Computed values

a-Si3N4 with an areal density of 4.3 per nm² for NH2 and 4.3 per nm² for NH, reaction N-H* + IiPr → N* and (IiPr·H)* (IiPr = 1,3-diisopropylimidazol-2-ylidene), A = 2.33 nm² per cell by optB88-vdW//r2SCAN+rVV10 (remark: not checked against measurements; its edge-sharing tetrahedra may be unusually reactive; one patch of a glass that a learned potential made; the slab has a lower form) => ΔE, separated reactants → adsorbed products -1.01 eV
amorphous 2:1:1 indium-gallium-zinc oxide, O atom (bonded to 1 In and 2 Ga; 3.19 Å from the defect) at interstitial H (charge -1; as H on metal; nearest metals Zn at 1.7 Å, Zn at 1.8 Å, In at 2.1 Å, In at 3.1 Å and In at 3.3 Å) by LAK on r2SCAN geometries (remark: such values missed their lab check; a learned potential made the glass; usually not the lowest form at this charge) => C_Q(¹⁷O) 4.65 MHz
the gas-phase reaction AsH2(NMe2) → AsH + HNMe2 by ωB97M(2)//PBE0-D3(BJ) (remark: not checked against measurements; the products need a change of spin) => ΔH‡ (298 K), one step 176.2 kJ/mol
am-InGaZnO4, O atom (bonded to 2 In and 1 Ga; to 2 In and 2 Ga without the defect; 3.72 Å from the defect) at interstitial H (charge +1; as a hydroxyl; nearest metals Ga at 2.3 Å, In at 2.6 Å, Ga at 2.6 Å, Zn at 2.7 Å and Ga at 2.9 Å) by r²SCAN (remark: such values missed their lab check; a learned potential made the glass) => C_Q(¹⁷O) 3.49 MHz, EFG tensor asymmetry 0.49
GeO2 in non-crystalline form, reaction Ge-O + H2 → Ge-H + H-O of one molecule with one Ge-O bond, for the bond with the lowest-energy transition state found by r2SCAN on r2SCAN+rVV10 geometries (remark: barely checked against measurements; a learned potential made the glass; probably about 0.2 eV too low, to judge by coupled cluster on molecules; reducing the cations instead may be far more favourable) => transition-state energy above the molecule's lowest state beside the bond 1.43 eV
hydroxylated wurtzite ZnO(0001) (5.6 bridging OH/nm²) following adsorption of 5.5 HF/nm², surface area of 1.08 nm² per cell by RPBE//r2SCAN+rVV10 (remark: a rebuilt layer, which a real surface needn't reach; the polar slab has an unscreened field) => vacuum level offset between the modified and unmodified surfaces (modified minus unmodified), referenced to the bulk-like region of the slab 2.98 eV
bare Cu(111), ordered monolayer of the alkyne C8H6 (R-C≡CH → RCC* + ½ H2, R = phenyl), 5.21 molecules per nm², 2 per cell by optB88-vdW on rev-vdW-DF2 geometries (remark: not checked against measurements) => energy of reaction per attached molecule starting from the unfunctionalised substrate and the gas (negative if downhill) -1.06 eV
orthorhombic antipolar polymorph of Hf0.5Zr0.5O2 with Pbca symmetry, coherent with the (111) plane of the polar phase at -3% biaxial strain, in its own most stable orientation, one SQS supercell (Hf16Zr16O64) by r2SCAN+rVV10 (remark: not checked against measurements) => energy referenced to the polar Pca21 film -26.4 meV per formula unit
monoclinic HfO2 (P21/c), interstitial H next to interstitial N, net spin 0 μB at charge +2 and 1 μB at charge +1, in a metastable form at charge +1 by DD-r2SCAN (remark: one charge is never the lowest (negative U); from an extrapolated curve; such barriers missed their lab check, and real ones can be far lower) => classical thermal barrier for electron capture from the 1D configuration-coordinate model, starting charge state +2 0.00 eV, E_b (Marcus), electron capture, q = +2 0.00 eV
wurtzite AlN (P63mc, no. 186), nitrogen antisite on the aluminum site, charge -1, spin 1/2, about Cs symmetry, nucleus: N with 1 N at 1.45 Å and 3 Al at 1.92 to 2.06 Å, 1.45 Å from the atom with the most spin, mean of 2 alike by HSE06 => smallest-magnitude principal value of the ¹⁴N hyperfine tensor -4.17 MHz, ¹⁴N principal hyperfine coupling constant (middle by magnitude) -5.01 MHz, A(¹⁴N) principal value (largest in magnitude) 13.3 MHz, part of the ¹⁴N hyperfine constant a_iso due to core-electron spin polarization -4.92 MHz
gas-phase dissociative ionization e⁻ + MoCl(OEt) → MoCl⁺ + OEt + 2 e⁻ by r2SCAN-D4//ωB97X-D3(BJ) (remark: not checked against measurements; a structure keeps a stray imaginary mode) => thermodynamic energy threshold E_thr at 0 K 11.77 eV
a-C:H with 36 at.% H (modeled as C96H54), one HF molecule, static, min.-energy site, 1 cell, d(center–nearest atom) = 2.1 Å in pristine glass, min. contact d(H···C) = 1.95 Å by r2SCAN+rVV10 (remark: the glass is a bond-switching model) => highest harmonic frequency of the guest (host atoms fixed) 3370 cm⁻¹, 2nd largest harmonic wavenumber of the guest species with the host immobilized 640 cm⁻¹, harmonic vibrational frequency of the guest's 3rd highest mode with the glass atoms frozen 470 cm⁻¹, harmonic wavenumber ν̃ of the 4th highest guest mode in a rigid glass matrix 210 cm⁻¹, harmonic wavenumber ν̃ of the 5th highest guest mode in a rigid glass matrix 160 cm⁻¹, harmonic wavenumber ν̃ of the 6th highest guest mode in a rigid glass matrix 80 cm⁻¹
Si-terminated HfSi(210) (lattice constants b < c < a) with adsorbed NH2 by optB88-vdW//rev-vdW-DF2 (remark: the same calculation in rev-vdW-DF2 missed its lab check) => ΔE_f [NH3(g)/H2(g) reference] -0.89 eV
IrF6 on the (111) surface of iridium precovered with 5.8 fluorine atoms per nm², in-plane cell area 1.03 nm² by r2SCAN+rVV10//rev-vdW-DF2 (remark: the same calculation in rev-vdW-DF2 missed its lab check on clean surfaces) => adsorption energy (negative values indicate binding) -2.86 eV, change in adsorption energy relative to the clean surface (positive = weaker binding) 0.05 eV
aqueous oxidation of the Si-Si bond of SiH3-SiH3 (a cluster model of silicon) by peracetic acid, oxidation by a one-step mechanism, 1 mol dm⁻³ etchant, 3 explicit water molecules added by LC-ωPBE-D3(BJ)/SMD//B3LYP-D4 (remark: this method missed its lab check) => ΔG‡ at 25 °C (maximum rise in G from the reactants or any prior minimum) 135.6 kJ/mol, log10 of the Eyring rate constant per bond (s⁻¹) at 25 °C and 1 M etchant -11.0
CuH⁺ formation from gas-phase CuHCl (e⁻ + CuHCl → CuH⁺ + Cl + 2e⁻) by ωB97M-V//ωB97X-D3(BJ) (remark: not checked against measurements) => thermodynamic energy threshold E_thr at 0 K 11.88 eV
B_Si at the coincidence interface of B20 CoSi(001) with O-terminated α-quartz SiO2(0001), solute coverage 1 atom per 1.54 nm², 8:7 coincidence cell, 0° rotation, SiO2 strained 2.9% and 1.8% by RPBE (remark: not checked against measurements; an idealized interface, with no sites tried inside the SiO2; the partner has distorted; the host has moments that may be an artifact; the interface was relaxed in a higher electronic state) => segregation energy at the most stable site, relative to a substitutional site in bulk CoSi (negative = favorable segregation) -1.01 eV
CH3CH2CHC adsorbed on the Ru(0001) surface by RPBE//rev-vdW-DF2 (remark: the same calculation in rev-vdW-DF2 missed its lab check) => ΔE_f [CH4(g)/H2(g) reference] 3.65 eV
SiMe3(OMe) adsorbed on α-cristobalite SiO2(101) with 4.9 single silanols per nm², coverage 0.61 per nm², intact by RPA@PBEsol//r2SCAN+rVV10 (remark: not checked against measurements) => E_ads (negative for stable adsorption) -0.67 eV
the gas-phase reaction Zr(CF3)Cl3 → ZrCl3 + CF3 by PBE0-D3(BJ) (remark: not checked against measurements) => DH_298 (bond dissociation enthalpy) 255.3 kJ/mol, reaction entropy at 298 K and 1 bar 168 J/(mol K)
interstitial N inside the layer in free-standing monolayer 2H-WS2 by rev-vdW-DF2 (remark: the same atoms are lower as another defect; not checked against measurements) => binding energy of the free neutral atom to the sheet (positive if bound) 1.58 eV
polar orthorhombic (Pca21) Hf0.5Zr0.5O2 with Lu on 12.5% of the cation sites and Ta on 12.5% of the cation sites, no applied stress, random alloy modelled by one Hf12Zr12Lu4Ta4O64 SQS, single-domain, axis convention: 1 the longest axis, 3 parallel to P on the fluorite-referenced branch by PBEsol (remark: not checked against measurements) => e33 -1.43 C m⁻², e31 -1.74 C m⁻², e32 -1.54 C m⁻², e15 -0.27 C m⁻², e24 0.73 C m⁻²
amorphous TiSi with one Ti atom replaced by Al, avg. over sites by PBEsol on r2SCAN geometries (remark: not checked against measurements; a learned potential made the glass; some hops end in hardly any well; sites were chosen for an easy hop of the host's atom) => energy barrier for hopping into an adjacent Ti vacancy 0.26 eV
an adlayer of atomic Br on Sc/Si-terminated ScSi(010) (axes c < a < b), 1.16 nm² cell by r2SCAN+rVV10//rev-vdW-DF2 (remark: not checked against measurements; at best metastable in rev-vdW-DF2; the program warned about an electronic state) => average formation energy per adsorbate at a coverage of 9.5 nm⁻², relative to gas-phase Br2 -2.27 eV